Simulation summary

According to harmonic transition-state theory on r²SCAN+rVV10//rev-vdW-DF2, CH2C* dissociation to CHC* + H* over Si-terminated HfSi(210) (lattice constants b < c < a) (remark: the same calculation in rev-vdW-DF2 missed its lab check on barriers) has a log10 of the forward rate constant in s⁻¹ at 200 °C of 2.5, a log10 of the forward rate constant in s⁻¹ at 300 °C of 4.3, a log10 of the forward rate constant in s⁻¹ at 400 °C of 5.6 and a log10 of the site-normalized backward rate constant in s⁻¹ at unit coverages, 300 °C of 8.2.
According to PBEsol on r²SCAN+rVV10 geometries, a free-standing HfO2 slab (parent phase: polar orthorhombic Pca21, orientation: (011), cation layers: 8) (top and bottom surfaces each with 1 adsorbed HF per 37 Å² cell, polar direction c) (remark: not checked against measurements) has a bulk energy of the parent phase with respect to monoclinic P21/c bulk of 60.0 meV per cation.
According to harmonic transition-state theory on RPBE//rev-vdW-DF2, the reaction SiClI3* → SiI3* + Cl* on Si-terminated ZrSi2(021) (axes c < a < b) (remark: the path may rise further; only an estimate, as no saddle converged; the reactant is unbound in this method, so this means little) has a log10 of the forward rate constant in s⁻¹ at 200 °C of 13.0, a log10 of the forward rate constant in s⁻¹ at 300 °C of 13.1 and a log10 of the forward rate constant in s⁻¹ at 400 °C of 13.1.
At the DD-PBE0 + transition-state theory with r²SCAN prefactors level, vacant O site in amorphous InGaZnO4 (3 K/ps quench) (mean value over samples) (remark: a learned potential made the glass; not checked against measurements) shows an activation energy for defect diffusion (charge +2, 100–400 °C) of 1.62 eV.
At the r²SCAN+rVV10 level, a surface Si atom (bonded to 3 Si, and to Al of the adsorbate; 0.3 Å below the adsorbate-free surface's top heavy atom) beside intact adsorbed Al(NMe2)3 on bare Si(100), with buckled dimers (p(2×2)) (coverage 0.85 per nm²) shows a shortest Si-Si bond distance of 2.33 Å, a longest Si-Si bond distance of 2.40 Å and a Si–Al bond length to the adsorbate of 2.43 Å.
According to HSE06, GaSb (gallium antimonide) has an isotropic on-site force constant of Ga of 8.3 eV/Å².
According to PBE0-D4//rev-vdW-DF2, solid Ru(C5H4Br)(C5H5) (C5H4Br has SMILES Brc1ccc[cH-]1) (molecular crystal, space group P21/m, 2 formula units per primitive cell) (remark: the same calculation in rev-vdW-DF2 missed its lab check on differences between like compounds; melting and decomposition are ignored; this method overstates metal-organics' vapor pressures, on average over tenfold) has a log10 of the vapor pressure in Pa at 25 °C of 1.1, a log10 of the vapor pressure in Pa at 75 °C of 3.2, a log10 of the vapor pressure in Pa at 125 °C of 4.7 and a T_sub at a vapor pressure of 1 Torr of 321 K.
According to optB88-vdW//r²SCAN+rVV10, H2 adsorbed on Cu2O(100) with 5.6×10¹⁴ cm⁻² bridging OH (copper native oxide model) (1.43 nm² supercell) (remark: not checked against measurements) has an adsorption energy for molecular (undissociated) adsorption, negative if favorable of -0.09 eV.
At the transition-state theory on optB88-vdW//r²SCAN+rVV10 level, the reaction O-H* + HfCl4 → O-HfCl3* + HCl at a full inhibitor layer of butylphosphonic acid (bound by BuPO3H2 + OH* → PC4H10O3* + H2O; 0.7 per nm²) on methylated amorphous SiO2 (a model of SiOCH), with 2.8 Si-CH3 and 1.4 OH per nm² (1.45 nm² cell, gas at 10 Pa) (remark: not checked against measurements; one patch of a glass that a learned potential made; the slab may have a lower form; with estimated vibrations) shows a log10 of the site-normalized net reaction rate in s⁻¹ at 150 °C, with competing channels neglected of -7.4, a log10 of the site-normalized net reaction rate in s⁻¹ at 250 °C, with competing channels neglected of -3.5 and a log10 of the site-normalized net reaction rate in s⁻¹ at 350 °C, with competing channels neglected of -1.1.
According to RPBE//rev-vdW-DF2, the reaction Al(CH3)3* + RuOF4* → Al(CH3)3F* + RuOF3* on Ru(0001) (remark: only an estimate, as no saddle converged; the top lies below the separated reactants or products) has an E_a relative to separately adsorbed reactants of -0.27 eV.
At the r²SCAN+rVV10 on rescaled r²SCAN geometries level, Cl bound to the Ta vacancy in Ta2N (tantalum nitride) in P-31m (Cl coordination: 5 Ta + 4 N, incl. E_f(V_Ta) vs. elemental Ta, Cl source: HCl, H2 released) (remark: not checked against measurements) shows a solution energy without ZPE correction of 3.88 eV and a heat of solution with the ZPE correction calculated in r2SCAN of 3.88 eV.
According to r²SCAN+rVV10//rev-vdW-DF2, the surface reaction Al(CH3)2Cl* + CoCl2* ⟶ Al(CH3)2Cl2* + CoCl* on the Al/Co-terminated CoAl(110) slab (remark: the same calculation in rev-vdW-DF2 missed its lab check; the energy of spin polarization is rev-vdW-DF2's; close to its periodic image, so may depend on the cell's size; may be too high, as its change with spin is borrowed; only an estimate, as no saddle converged; the slab's lower magnetic state isn't used) has an E_a relative to separately adsorbed reactants of 0.40 eV.